Q: What does HSE06 on r2SCAN+rVV10 geometries give for a freestanding HfO2 membrane with (100) faces and 6 cation layers, derived from the centrosymmetric Pbcn polymorph (indexed on a 4.9 × 5.7 × 5.2 Å cell, with 1 HF taken up on each face per 30 Å² cell) (remark: not checked against measurements; sensitive to the arrangement of H; the k-mesh can miss a band edge)?
A: The mean IE of the two faces is 9.00 eV, the E_ea averaged over the two sides is 2.73 eV and the calculated bandgap (counting any surface states) is 6.3 eV.

Task: estimate the r2SCAN+rVV10 result for an M-phase (P21/c) Hf0.5Zr0.5O2 (110) film with 16 layers of metal ions and vacuum on both sides (Hf and Zr in alternate planes, bare) (remark: not checked against measurements; the k-mesh can miss a band edge).
Answer: ionization energy (IE) on the side with the higher vacuum energy 5.97 eV, IP (surface with the lower vacuum level) 5.80 eV, electron affinity (EA) at the higher-vacuum-level face 1.97 eV, EA (lower-vacuum-level face) 1.80 eV and calculated bandgap (counting any surface states) 4.0 eV

Q: What does one-shot HSE06 on r2SCAN+rVV10 orbitals and geometries give for an unsupported 8-cation-layer (110) slab cleaved from ferroelectric o-ZrO2 (Pca21) (polar axis c, with 4 H2O taken up on each face per 37 Å² cell) (remark: not checked against measurements; some molecules are loosely bound and turn easily; sensitive to the arrangement of H; the k-mesh can miss a band edge)?
A: The mean IE of the two faces is 7.61 eV, the E_ea averaged over the two sides is 1.85 eV and the calculated bandgap (counting any surface states) is 5.8 eV.

Task: estimate the r2SCAN+rVV10 result for a free-standing (100) film of 4 cation layers cut from body-centred tetragonal (P42/mnm) GaN (indexed on a 5.5 × 5.5 × 3.2 Å cell, bare) (remark: not checked against measurements; the k-mesh can miss a band edge).
Answer: mean IE of the two faces 5.82 eV, E_ea averaged over the two sides 3.57 eV and calculated bandgap (counting any surface states) 2.3 eV